Calculated properties

formula & symmetry & system & theory & remark & result \\
\hline
Si₃H₈* → SiH₃SiH₂* + SiH₃* on Si-terminated Mo₃Si(110) with 3.7 N(CH₃)₂ nm⁻² preadsorbed & - & 1.35 nm² surface supercell & harmonic transition-state theory on optB88-vdW//rev-vdW-DF2 & the same calculation in rev-vdW-DF2 missed its lab check on clean surfaces' barriers; the layer rearranges into a higher form than its reference, and a lower one may exist; an adsorbate has partly split; the search may have missed a lower arrangement of the layer & log10 k_fwd (s⁻¹) at 200 °C 9.8; log10 k_fwd (s⁻¹) at 300 °C 10.3; log10 k_fwd (s⁻¹) at 400 °C 10.6; log10 of the backward rate constant in site⁻¹ s⁻¹ at 300 °C and unit coverages 5.4 \\
a-InGaZnO (In:Ga:Zn = 3:1:1) & - & Zn atom (bonded to 4 O; 3.05 Å from the defect) at an O vacancy (charge +2; the missing O was bonded to 3 In; nearest metals In at 2.4 Å, In at 2.5 Å, In at 3.0 Å, Zn at 3.1 Å and In at 3.2 Å) & r2SCAN meta-GGA & not checked against measurements; a learned potential made the glass; without the cell's charged background, about 0.2 eV higher per unit of positive charge; with the core hole its sign may differ & Zn 1s binding energy shift in the initial-state approximation, relative to the Zn mean in the pristine film -0.25 eV; defect-induced initial-state shift in the Zn 1s binding energy of the same atom -0.07 eV \\
GaAs(110) with one OH on each surface Ga atom and one H on each surface As atom & - & Cl atom (in Cl3Ti; bonded to Ti; accepting an H bond from O; one of 3 alike) of the adsorbed product of the step O-H* + TiCl4 → O-TiCl3* + HCl, surface coverage 0.74 nm⁻² & r2SCAN ΔSCF on r2SCAN+rVV10 geometries & not checked against measurements; the surface is metastable, as it has a lower form; the product may have lower forms & Cl 2p3/2 binding energy shift relative to Cl bonded to Ti in gas-phase TiCl₄ -1.81 eV; initial-state contribution to the chlorine 2p3/2 chemical shift from chlorine bonded to titanium in TiCl₄ vapour -0.67 eV; Cl 2p3/2 BE shift due to final-state effects, referenced to Cl bound to Ti in TiCl₄ vapor -1.14 eV \\
diamond cubic elemental silicon & - & chlorine on a lattice site (ClSi), net charge +2, 1 unpaired e⁻, 1E20 defects/cc, free-carrier scattering omitted & r2SCAN + T-matrix and Boltzmann transport & this method missed its lab check on dopants that give free carriers; leaves out scattering by the defect's spin or reorientation; rough, as an atom is too loosely held to be harmonic; its structure depends on the supercell's size & mode-averaged phonon-defect scattering rate at 1 THz with only the interatomic force constants (IFCs) perturbed 9.6 ns⁻¹; mode-averaged phonon-defect scattering rate at 1.5 THz with only the interatomic force constants (IFCs) perturbed 820 ns⁻¹; mode-averaged phonon-defect scattering rate at 2 THz with only the interatomic force constants (IFCs) perturbed 32 ns⁻¹; mode-averaged phonon-defect scattering rate at 3 THz with only the interatomic force constants (IFCs) perturbed 96 ns⁻¹; mode-averaged phonon-defect scattering rate at 4 THz with only the interatomic force constants (IFCs) perturbed 180 ns⁻¹; mode-averaged phonon-defect scattering rate at 6 THz with only the interatomic force constants (IFCs) perturbed 110 ns⁻¹ \\
Ru(0001) with no preadsorbed species & - & band of the symmetric Ru-N stretch of N bonded to two C and two Ru (mixed with the motion of the slab's own bonds; one mode per cell) at the reacting site after the step SiMe3* → SiMe2* + Me* (earlier: SiMe3(NMe2) dissociates at its bond to NMe2), 1.0 nm² supercell & rev-vdW-DF2 & such values missed their lab check in r2SCAN+rVV10; the product may have lower forms & harm. freq. 304 1/cm \\
amorphous In-Ga-Zn oxide (In:Ga:Zn = 5:1:3) & - & H on metal at an O vacancy holding two H (charge 0) & r2SCAN meta-GGA & such values missed their lab check, which had only other elements; a learned potential made the glass; some sites include a lasting rearrangement of the glass & absolute ²H quadrupole coupling constant C_Q, averaged over 12 sites 0.055 MHz; unsigned quadrupolar coupling C_Q of the ²H nucleus, lowest value among 12 sites 0.034 MHz; maximum magnitude of the ²H quadrupolar coupling constant C_Q over 12 sites 0.075 MHz; ²H C_Q magnitude std. dev. (1σ, 12 sites) 0.012 MHz \\
monoclinic HfO₂(-111) hydroxylated to 2.3 bridged and 2.3 terminal OH groups/nm² & - & O atom (in H3OSi; bonded to H and Si, and to Hf of the surface) of the adsorbed product of the step O-SiH2(NEt2)* + H2O → O-SiH2(OH)* + HNEt2 (earlier: SiH2(NEt2)2 binds at O-H and loses NEt2 as HNEt2), surface coverage 0.76 nm⁻² & PBEsol ΔSCF on r2SCAN+rVV10 geometries & its lab check passed, but had no case like this; the product may have lower forms & BE(O 1s) relative to E_vac of the surface prior to adsorption (single-line experimental calibration) 537.76 eV; XPS chemical shift of O 1s from the substrate component 2.41 eV \\
C-type yttrium sesquioxide & - & copper-for-yttrium substitution (CuY), charge +2, spin 1, on the Y site with 6 O at a mean 2.28 Å, about C1 symmetry, nucleus: O with 4 Y at 2.18 to 2.39 Å, 2.76 Å from the atom with the most spin & PBEsol on HSE06 geometries & a lower, rearranged state exists & isotropic hyperfine parameter a for ¹⁷O -6.05 MHz; uniaxial hyperfine constant b of the oxygen-17 nucleus (A∥ = a + 2b) -9.76 MHz; C_Q(¹⁷O) -1.94 MHz; ∫(ρ↑ − ρ↓) dV over the atom's Voronoi cell 0.149 electrons \\
ordered Hf₀.₅Zr₀.₅O₂ & Pc, No. 7 & tungsten-for-hafnium substitution paired with a hydrogen interstitial (W_Hf–Hᵢ), polar orthorhombic phase, Hf and Zr in alternate (001) planes, charge -1, C1 symmetry, local vibrational mode: the highest of 3, mainly a stretch of W-H & RPBE at r2SCAN's lattice & - & harm. freq. 1867 1/cm \\
a-Ga-Zn-O (cation ratio Ga:Zn = 1:5) & - & O atom (bonded to 4 Zn; 3.75 Å from the defect) at interstitial H (charge -1; as a hydroxyl; nearest metals Ga at 2.4 Å, Zn at 2.4 Å, Zn at 2.8 Å, Zn at 3.0 Å and Zn at 3.1 Å) & r2SCAN meta-GGA & not checked against measurements; a learned potential made the glass; metals trap two of the electrons, and in HSE06 such forms are almost never as stable as charge +1; includes a lasting rearrangement of the glass; without the cell's charged background, about 0.2 eV higher per unit of positive charge; with the core hole its sign may differ & O 1s binding energy shift in the initial-state approximation, relative to the O mean in the pristine film 0.23 eV; defect-induced initial-state shift in the O 1s binding energy of the same atom 0.05 eV \\
reaction Rh(MeCp)(chd)* + H* → Rh(chd)* + MeCpH* on Rh(100) & - & MeCpH: 1-methylcyclopentadiene, chd: 1,3-cyclohexadiene & harmonic transition-state theory on RPBE//rev-vdW-DF2 & an adsorbed state has a lower form, perhaps behind a barrier; the path may rise further; only an estimate, as no saddle converged & lg(k_f/s⁻¹) at 200 °C, site-normalised, unit coverages 10.0; lg(k_f/s⁻¹) at 300 °C, site-normalised, unit coverages 10.5; lg(k_f/s⁻¹) at 400 °C, site-normalised, unit coverages 10.8 \\
a-InGaZnO₄ surface at a coverage of 6.9 OH/nm² & - & band of the antisymmetric C-H stretch of CH3 bonded to Sn (4 modes per cell) at the reacting site after the step O-SnMe3* + H2O → O-SnMe2(OH)* + CH4 (earlier: SnMe4 binds at O-H and loses Me as CH4), 1.2 nm² supercell & r2SCAN+rVV10 & such values missed their lab check in r2SCAN+rVV10; one small patch, and a learned potential made the glass; the product may have lower forms & lowest harmonic frequency in the band 3131 1/cm; harmonic vibrational frequency of the band's highest mode 3148 1/cm \\
β-Si3N4(0001) with 6.0 NH2 and 6.0 NH per nm² & - & band of the C-C stretch of CH bonded to two C and Ru (mixed with the bend of CH bonded to two C and Ru; 2 modes per cell) at the reacting site after the step N-H* + Ru(EtCp)(dmpd) → N-Ru(EtCp)* + Hdmpd (dmpd = 2,4-dimethylpentadienyl), 1.5 nm² cell & DFT (PBEsol) & such values missed their lab check in r2SCAN+rVV10; the product may have lower forms & intensity-weighted band center in the harmonic approximation 1357 1/cm \\
amorphous form of Ga₂O₃ & - & Ga atom (bonded to 5 O; to 6 O without the defect; 2.92 Å from the defect) at interstitial H (charge -1; as a hydroxyl; nearest metals Ga at 2.3 Å, Ga at 2.3 Å, Ga at 2.4 Å, Ga at 2.5 Å and Ga at 2.9 Å) & LAK on r2SCAN geometries & such values missed their lab check; a learned potential made the glass; metals trap two of the electrons; includes a lasting rearrangement of the glass & nuclear quadrupole coupling constant C_Q of ⁷¹Ga -6.6 MHz \\
a-Ga-Zn-O (cation ratio Ga:Zn = 1:2) & - & O atom (bonded to 2 Ga and 2 Zn; 3.08 Å from the defect) at an O vacancy holding one H (charge +1; as H on metal; the missing O was bonded to 4 Zn; nearest metals Zn at 1.7 Å, Zn at 1.9 Å, Zn at 2.1 Å, Zn at 2.4 Å and Zn at 3.4 Å) & r2SCAN meta-GGA & not checked against measurements; a learned potential made the glass; without the cell's charged background, about 0.2 eV higher per unit of positive charge; with the core hole its sign may differ & O 1s binding energy shift in the initial-state approximation, relative to the O mean in the pristine film 0.13 eV; defect-induced initial-state shift in the O 1s binding energy of the same atom 0.11 eV \\
O vacancy in amorphous In2O3 (in cells of 150 atoms) & - & site average & DD-PBE0 & a learned potential made the glass; not checked against measurements; only 11 of 24 sites gave a value; leaves out sites that trap nothing, so probably too deep for the whole film; some of its traps are shallow in r2SCAN, and may ionise in a larger cell & E_CBM − E(+2/0) with both charge states at the same site -0.50 eV \\
H-occupied O vacancy in amorphous In-W oxide with In:W = 14:1 & - & site average & r2SCAN meta-GGA & a learned potential made the glass; not checked against measurements; leaves out levels buried in the valence band, so may be too shallow; some of its traps are shallow in r2SCAN, and may ionise in a larger cell & occupied KS defect level relative to the CBM, charge state -1 -0.08 eV \\
wet-etch step in which aqueous HF₂⁻ breaks the Ge-Si bond of the SiGe cluster model Ge(OH)F₂-SiH₃ & - & extra explicit waters: 3, etchant: 1 M, mechanism: associative & B3LYP-D4/C-PCM & this method missed its lab check; ωB97M-V's barriers for Ge and SiGe are far above those from measured etch rates & ΔG(lower → upper point) at T = 25 °C using the barrier-determining pair from ωB97M-V 164.2 kJ mol⁻¹ \\
Ir_4 cluster on α-cristobalite SiO₂(101) functionalized with Cl at 4.9 per nm² & - & putative global minimum, unreacted with the surface & HSE06+D3(BJ)//r2SCAN+rVV10 & the same calculation in r2SCAN+rVV10 missed its lab check; a much lower form may have been missed; rests on an intact structure that is metastable against reacting with the surface; the flat form may be barely stable, or a saddle; the heaped form may be barely stable, or a saddle & −E_form per atom of the adsorbed cluster, relative to isolated adatoms (positive = stable) 1.70 eV; average binding energy per atom of the supported cluster, free-atom reference (positive = bound) 3.25 eV \\
[MoO(NO₃)(OH)₂(H₂O)₂] dissolved in water & - & octahedral, doublet, ligand bound by 1 O; ligand, in any protonation state: nitrate & B3LYP-D4/C-PCM with 12 explicit outer waters & - & average Mo–O(ligand) bond length 2.122 angstrom; mean Mo–oxo bond distance 1.682 angstrom; d_avg(Mo–OH) 1.945 angstrom; average molybdenum–water bond length 2.250 angstrom; number of hydrogen bonds donated to outer-sphere water molecules 4; count of accepted hydrogen bonds from outer-sphere water 6 \\
the reaction HCHO* → HCO* + H* on Mo(110) precovered with 2.3 acac per nm² & - & 1.75 nm² cell, acac: acetylacetonate & harmonic transition-state theory on optB88-vdW//rev-vdW-DF2 & the same calculation in rev-vdW-DF2 missed its lab check on clean surfaces' barriers; the layer rearranges into a higher form than its reference, and a lower one may exist; the layer has a lower arrangement that the search missed & log10 of the backward rate constant in site⁻¹ s⁻¹ at 300 °C and unit coverages 7.0 \\
reaction Ti(cyclo[CCHCHCHCH])(CH3)2(Cp)* → Ti(CH3)2(Cp)* + cyclo[CCHCHCHCH]* on Si-terminated TiSi(210) (axes b < c < a) & - & - & harmonic transition-state theory on optB88-vdW//rev-vdW-DF2 & the same calculation in rev-vdW-DF2 missed its lab check on barriers; an adsorbate's ring lies on the surface, and has nearly left its metal & log10 k_fwd (s⁻¹) at 200 °C 2.0; log10 k_fwd (s⁻¹) at 300 °C 3.8; log10 k_fwd (s⁻¹) at 400 °C 5.0 \\
monoclinic ZrO₂(001) carrying 7.5 bridging OH groups per nm² & - & etch step *Zr + *OH + HF(g) + NH3(g) → *Zr-F + H2O(g) + NH3(g) (HF turning OH into H2O, with NH3 as the proton's relay), 1.07 nm² supercell & r2SCAN+rVV10 & not checked against measurements; the product is barely a minimum & reaction energy from separated reactants to adsorbed products -1.64 eV \\
rutile tin(IV) oxide & - & technetium-for-tin substitution (TcSn), charge 0, spin 3/2, about D2h symmetry, nucleus: O with 3 Sn at 2.06 to 2.07 Å, 3.81 Å from the atom with the most spin, mean of 4 alike & r2SCAN on HSE06 geometries & in a test radical the isotropic part was over 25% off the all-electron value & isotropic hyperfine parameter a for ¹⁷O -2.33 MHz; uniaxial hyperfine constant b of the oxygen-17 nucleus (A∥ = a + 2b) -0.30 MHz \\
gaseous AlH3(NCMe) & - & name: (acetonitrile)trihydridoaluminium & binary-encounter-Bethe (BEB) theory on Hartree-Fock orbitals with an ωB97M-V threshold & this method missed its lab check & peak electron-impact TICS 10.5 Å² \\
ZrB₂ (zirconium boride) & P6/mmm, No. 191 & vacancy-mediated tin diffusion, substitutional on the Zr site, paired with V_Zr & r2SCAN meta-GGA & not checked against measurements; activation energies built on it missed their lab check & E_m in the (001) plane 5.07 eV; upper bound on the migration barrier for three-dimensional diffusion 8.60 eV; energy of the highest solute–vacancy exchange transition state above the lowest-energy solute–vacancy pair 0.67 eV \\
MgO (magnesium monoxide) & Fm-3m, No. 225 & bismuth-for-magnesium substitution (BiMg), charge state +3, free-carrier scattering neglected, defect concentration 1 × 10²⁰ cm⁻³, T = 300 K, RTA & PBEsol (partly with r2SCAN force constants) + T-matrix and Boltzmann transport & the same calculation in r2SCAN missed its lab check on dopants that give free carriers; the defect's scattering is probably a little low & phonon frequency f_50 at 50% of the accumulated κ_ph 6.6 THz; MFP at the 50% point of the phonon thermal conductivity accumulation function 17 nm \\
H diffusion along the Σ5 (310)[001] symmetric tilt grain boundary in fcc Al & - & - & r2SCAN meta-GGA & this method missed its lab check & H interstitial migration barrier along [001] 0.28 eV; H interstitial migration barrier along [1-30] 0.33 eV \\
an O vacancy near the interface of nitrided SiO2 on Si(001) & - & 0.1 Å into the amorphous SiO2 from interface 1, at a site bonded to 2 Si & HSE06 hybrid DFT & one site in one model & total spin magnetic moment (q = 0) 0.00 Bohr magnetons; closest Si–Si distance across the vacancy at charge 0 2.44 angstrom \\
2H-aluminium nitride & - & germanium-for-aluminum substitution paired with an aluminum vacancy (GeAl–VAl), charge +1, spin 3/2, about Cs symmetry, nucleus: Al with 4 N at 1.87 to 1.89 Å, 1.88 Å from the atom with the most spin, mean of 2 alike & PBEsol on HSE06 geometries & the sign means little, as η is near 1 & ²⁷Al quadrupolar coupling constant -2.82 MHz \\
a-In-Ga-O (cation ratio In:Ga = 1:5) & - & O atom (bonded to 3 Ga; 2.43 Å from the defect) at an O vacancy holding one H (charge -1; as H on metal; the missing O was bonded to 3 Ga; nearest metals Ga at 1.8 Å, Ga at 1.8 Å, Ga at 2.6 Å, Ga at 3.4 Å and Ga at 3.5 Å) & HSE06 on r2SCAN geometries & such values missed their lab check; a learned potential made the glass; metals trap two of the electrons, and in HSE06 such forms are almost never as stable as charge +1; includes a lasting rearrangement of the glass; the sign means little, as η is near 1 & electric quadrupole coupling constant C_Q of the O-17 nucleus 3.61 MHz \\
a single Ti adatom on bare TiN(100) & - & - & transition-state theory on rev-vdW-DF2 with r2SCAN+rVV10's prefactor & the same calculation in r2SCAN+rVV10 missed its lab check on barriers; the program warned about an electronic state; functionals disagree on its spin & Γ_hop per path in the easiest direction at 25 °C 1.7e+08 s⁻¹; Γ_hop per path in the easiest direction at 100 °C 1.1e+09 s⁻¹; Γ_hop per path in the easiest direction at 250 °C 9.8e+09 s⁻¹; Γ_hop per path in the easiest direction at 400 °C 3.2e+10 s⁻¹ \\